DFT results

Within PET-OMat-S (machine-learned potential), a Lu atom occupying a Pd lattice site in PdTa (P4/nmm) (sublattice concentration 1/16) is found to have a ΔE$_{sub}$ of 1.6 eV.
an Al$_{2}$Ni$_{2}$Y(100) slab (I4/mmm) (thickness t = 7.9 Å) was studied in r2SCAN+rVV10, where its E$_{surf}$ equals 1.8 J m-2.
Within r2SCAN+SOC, the (100) surface of BaIrPtGa2 (P4/nmm) (6.6 Å film) is found to have an E$_{surf}$ of 1.0 J m-2.
Within HSE06, a neutral Ni vacancy (12-fold site) in Ni$_{12}$Zr (I4/mmm) (Zr-rich case, periodic cell with 26 atoms) (remark: doubtful: it includes the strain energy of another functional's geometry) is found to have a formation energy of 1.1 eV.
A (10-11) film of IrPd2Sn4 (about 11 Å thick (on the ordered crystal's own axes)) was studied in PBEsol, where its DOS within ~0.2 eV of E$_{F}$ equals 0.512 states/eV per atom.
Within MS-PBEl, Ba$_{3}$Mg$_{2}$ (P4/mmm) is found to have a DOS within ~0.2 eV of E$_{F}$ of 1.012 states/eV per atom.
a LaSc$_{5}$Zn$_{4}$(110) slab (P4/mmm) (thickness t = 7.0 Å) was studied in r²SCAN, where its mean NN distance equals 2.898 Å, its height difference between the highest and lowest nuclei in the film equals 5.129 Å and its minimum atomic pair distance r$_{min}$ equals 2.762 Å.
Within PBEsol, IrCuAl2 (Cmme) is found to have a DOS within ~0.4 eV of E$_{F}$ of 0.087 states/eV per atom.
Ba$_{2}$H$_{4}$Ni (I4/mmm) was studied in HSE06, where its mean atomic volume equals 17 Å³ per atom.
a Hf$_{3}$Mo$_{2}$Pd(010) slab (Cmmm) (thickness t = 13.7 Å) was studied in HISS, where its calculated band gap equals 0.0 eV.
Within r²SCAN, a Pb atom occupying a Ge lattice site (site 1 of 2) in AlFe$_{2}$Ge (Pm$\bar{3}$m) (sublattice concentration 1/8) (remark: doubtful: the cells may be in different spin or electronic states, so their differences needn't come from the stated change) is found to have a lattice parameter a of 5.767 Å, an average distance from the dopant site to its 8 nearest neighbors of 2.550 Å and a ΔV$_{atom}$/V$_{atom}$ of 4.977 %.
An As atom occupying a Ge lattice site in AlFe$_{6}$Ge (P4/mmm) (sublattice concentration 1/4) was studied in r²SCAN, where its ΔE$_{sub}$ equals 0.1 eV.
Within r²SCAN, CaO$_{6}$Ra$_{2}$Se (Fm$\bar{3}$m) is found to have a calculated minimum vertical band gap of 2.667 eV.
Within PBEsol, AlGaTi$_{3}$ (Cm) is found to have a mean atomic volume of 16 Å³ per atom.
Within HSEsol, H$_{2}$S$_{2}$Sr (P$\bar{3}$m1) is found to have a m$_{e}$* of 0.62 m_e.
A15 GeMo$_{3}$ was studied in PBEsol, where its DOS within ~0.4 eV of E$_{F}$ equals 0.508 states/eV per atom.
Within BLYP, an Al atom occupying a Hg lattice site (site 1 of 2) in Cd$_{4}$Hg$_{2}$SSe$_{5}$ (R3) (sublattice concentration 1/4) (remark: doubtful: it includes the strain energy of another functional's geometry) is found to have a ΔE$_{sub}$ of -1.1 eV.
The (010) surface of Y2CrMnO6 (P21/c) (5.6 Å film) was studied in HSE06 (remark: not the ground state), where its electron affinity equals 2.9 eV.
A Bi atom occupying a Ge lattice site in Ge$_{6}$Ru$_{7}$Sc$_{4}$ (Im$\bar{3}$m) (sublattice concentration 1/12) was studied in HSE06 (remark: doubtful: it includes the strain energy of another functional's geometry), where its ΔE$_{sub}$ equals 1.1 eV.
a Pt$_{2}$Ta(110) slab (Immm) (thickness t = 11.4 Å) was studied in MVS, where its DOS within ~0.2 eV of E$_{F}$ equals 0.476 states/eV per atom.
AlAs$_{2}$B$_{7}$P$_{6}$ (P3m1) was studied in MS1, where its DOS within ~0.4 eV of E$_{F}$ equals 0.132 states/eV per atom.
Within r²SCAN, Al$_{3}$Ca$_{3}$Ge$_{2}$Pd (P$\bar{6}$2m) is found to have a mean atomic volume of 20 Å³ per atom.
LiN$_{4}$NbSc$_{2}$ (Fmm2) was studied in HSE06, where its calculated maximum bandgap in the neighbourhood of the Fermi energy equals 1.620 eV and its calculated occupied-unoccupied gap equals 1.620 eV.
NbNi$_{9}$Ti$_{2}$Zr$_{3}$ (Cm) was studied in r²SCAN, where its DOS within ~0.4 eV of E$_{F}$ equals 0.801 states/eV per atom and its ΔH$_{mix}$ relative to Ti$_{2}$Nb$_{4}$Ni$_{9}$ (Cm) and Zr$_{4}$Ti$_{2}$Ni$_{9}$ (Cm) equals 7.291 meV/atom.